First-principles data

a-Ni36Al24N40 (melt-quenched, begun with parallel moments, atoms at rest, two spin channels in parallel) was studied in r2SCAN + Kubo-Greenwood on PBEsol geometries (remark: the same calculation in PBEsol missed its lab check on glasses; spin mixing could raise it; the true value may be far higher, owing to localization; functionals differ widely on it; some moments ended antiparallel, which may not be the lowest order; some light atoms bonded to each other; its elements have begun to separate, so it may depend on the cell's size; not fully relaxed; this functional tends to overestimate metals' moments; a learned potential made the glass), where its residual resistivity equals 627 μΩ cm.

A Ga atom (neighbours O at 1.87, 1.90, 1.93, 1.97 and 1.98 Å; nearest metal In at 2.98 Å; 2.38 Å from the defect) at interstitial H (charge +1; as a hydroxyl; nearest metals Ga at 2.4 Å, In at 2.6 Å, Ga at 2.7 Å, Ga at 3.1 Å and Ga at 3.2 Å) in amorphous In-Ga-Zn oxide (In:Ga:Zn = 3:2:1) was studied in DFT (r2SCAN) (remark: not checked against measurements; a learned potential made the glass; includes a lasting rearrangement of the glass; without the cell's charged background, about 0.2 eV higher per unit of positive charge; with the core hole its sign may differ), where its Ga 1s BE shift (initial state only) vs. mean Ga BE of the defect-free film equals -0.13 eV and its change in the atom's initial-state Ga 1s binding energy on introducing the defect equals 0.35 eV.

AlP (space group F-43m) doped with 3.8×10²⁰ cm⁻³ Mg occupying 1.56% of the Al sublattice (periodic array of neutral dopants, at the undoped r2SCAN lattice, no spin-orbit coupling) was studied in TASK on r2SCAN geometries (remark: not checked against measurements), where its valence band maximum minus Fermi energy for the pristine crystal with an equal number of holes in the rigid-band picture equals 0.082 eV and its N(EF) of the undoped host with rigid bands at the same hole concentration equals 6.8e+21 per eV per cm³.

Within harmonic transition-state theory on optB88-vdW//rev-vdW-DF2, the reaction Ru(C6H6)(chd)* → Ru(cyclo[CH2CHCHCHCHCH])(C6H6)* + H* on Al-terminated RuAl(100) precovered with 6.2 CH3 per nm² (1.61 nm² cell, chd: 1,3-cyclohexadiene) (remark: the same calculation in rev-vdW-DF2 missed its lab check on clean surfaces' barriers; any barrier to entering the layer is left out; may be too fast, as any rise to the separated fragments isn't counted) is found to have a log10 of the reactive sticking coefficient at 300 °C, neglecting site blocking by the layer of -3.3.

Al(C2H5)I2 adsorbed on Al-terminated D023-ZrAl3(110) was studied in RPBE//rev-vdW-DF2 (remark: the same calculation in rev-vdW-DF2 missed its lab check on binding energies; some starts fell apart, so it may be short-lived), where its harmonic free energy of adsorption at 10 Pa and 200 °C equals 0.29 eV, its harmonic free energy of adsorption at 10 Pa and 300 °C equals 0.58 eV and its harmonic free energy of adsorption at 10 Pa and 400 °C equals 0.86 eV.

Within optB88-vdW//rev-vdW-DF2, AlCl3* on Al/Co-terminated CoAl(110) precovered with 3.3 PF3/nm² (0.91 nm² cell) (remark: the same calculation in rev-vdW-DF2 missed its lab check on clean surfaces; an adsorbed state may be short-lived; it may split as it lands) is found to have a change in adsorption energy relative to the clean surface (positive = weaker binding) of 0.04 eV.

An arsenic vacancy (VAs) in zinc-blende aluminium arsenide (net spin 0 μB at charge +1 and 1 μB at charge 0) was studied in r2SCAN + one-dimensional multiphonon theory with HSE06 coupling (remark: one charge is never the lowest (negative U); the carrier changes its orbital on the way; from an extrapolated curve; such values missed their lab check badly, and real capture can be far faster), where its σp (direct multiphonon, 300 K, q = 0) equals 2.2e-17 cm².

HCHO* → HCO* + H* on Rh(111) at a MeCp precoverage of 1.9 nm⁻² (1.57 nm² cell) was studied in harmonic transition-state theory on RPBE//rev-vdW-DF2, where its log10 of the forward rate constant in s⁻¹ at 200 °C equals 12.2, its log10 of the forward rate constant in s⁻¹ at 300 °C equals 12.4, its log10 of the forward rate constant in s⁻¹ at 400 °C equals 12.5 and its log10 of the site-normalized backward rate constant in s⁻¹ at unit coverages, 300 °C equals 8.0.

Within DFT (r2SCAN), interstitially incorporated Sn in amorphous LaAlO3 (mean over cells' lowest sites) (remark: not checked against measurements; a learned potential made the glass) is found to have a (4+/2+) level relative to the valence band maximum of 1.59 eV, a (2+/+) level relative to the valence band maximum of 2.88 eV and a (+/0) level relative to the valence band maximum of 2.90 eV.

Cd on In's site next to P on In's site in zinc-blende InP in F-43m (charge +1, atom: In with 4 P at 2.54 to 2.66 Å, 4.1 Å from the defect) was studied in HSE06 ΔSCF on r2SCAN geometries (remark: such values missed their lab check, which had only other elements; one k-point can split like atoms by about 0.3 eV), where its In 3d core-level binding energy shift from the defect-free crystal equals 0.41 eV.

the surface reaction in which Ru(dmbd)(CO)3* on Ru(10-15) sheds its 2,3-dimethylbutadiene ligand onto the surface, giving Ru(CO)3* + dmbd* (dmbd: 2,3-dimethylbutadiene) was studied in harmonic transition-state theory on RPBE//rev-vdW-DF2 (remark: it probably has a faster way to split; DFT didn't follow the whole path), where its log10 of the forward rate constant in s⁻¹ at 200 °C equals 7.5, its log10 of the forward rate constant in s⁻¹ at 300 °C equals 8.6, its log10 of the forward rate constant in s⁻¹ at 400 °C equals 9.3, its log10 of the site-normalized backward rate constant in s⁻¹ at unit coverages, 300 °C equals -4.9 and its log₁₀ of the surface reaction probability per collision from the gas phase at 300 °C equals 0.0.

Within LAK on r2SCAN geometries, an O atom (bonded to 2 In and 1 Zn; 2.82 Å from the defect) at an O vacancy (charge +2; the missing O was bonded to 2 In and 2 Zn; nearest metals Zn at 2.4 Å, In at 2.6 Å, Zn at 2.6 Å, In at 2.7 Å and In at 3.3 Å) in amorphous 5:1:3 indium-gallium-zinc oxide (remark: such values missed their lab check; a learned potential made the glass; includes a lasting rearrangement of the glass) is found to have a C_Q(¹⁷O) of 5.59 MHz.

Within LAK on r2SCAN geometries, an O atom (bonded to 4 In; 3.59 Å from the defect) at an O vacancy with one H 3.3 Å away (charge -1; as H on metal; the missing O was bonded to 3 In; the metals nearest to the vacant site are In at 1.4 Å, In at 1.9 Å, In at 2.3 Å, In at 3.1 Å and In at 3.8 Å) in amorphous In2O3 (remark: such values missed their lab check; a learned potential made the glass; metals trap two of the electrons, and in HSE06 such forms are almost never as stable as charge +1) is found to have a C_Q(¹⁷O) of 2.34 MHz.

an O vacancy near the interface of a-Al2O3 on ML MoS2 (1.5 Å into the amorphous Al2O3 from interface 1, at a site bonded to 3 Al) was studied in HSE06+D3(BJ) (remark: one site in one model), where its M_tot (spin) for charge state +2 equals 0.00 μ_B and its smallest Al-Al interatomic distance across the vacant site (charge state +2) equals 3.23 Å.

An O atom (bonded to 2 In and 2 Zn at 1.92 to 2.27 Å) (the lower in coupling of 2 such) in amorphous In-Zn oxide (In:Zn = 1:1) (defect-free, quenched sample 7) was studied in HSE06 on r2SCAN geometries (remark: such values missed their lab check; a learned potential made the glass), where its C_Q(¹⁷O) equals 1.96 MHz.

the first transition state in the aqueous cleavage of the Si-O bond of Si(CH2CH2CF3)(CH3)2-OSiH3 (a cluster model of a silylated oxide or low-k film) by HF2⁻ (3 further explicit waters, etchant at 1 mol/L, associative path; at this point: Si-F forms and 2 H transfers) was studied in ωB97M-V/SMD//B3LYP-D4, where its Wiberg bond order between the central Si and the leaving O equals 0.54, its IAO-derived charge of the silicon center equals 1.53 e, its leaving O atom charge (IAO) equals -1.01 e and its forming-bond Si–F Wiberg index equals 0.21.